* intragranular diffusion of Co in bulk Ru: r2SCAN (remark: this method missed its lab check) Ea (diffusion, incl. any defect formation) 4.80 eV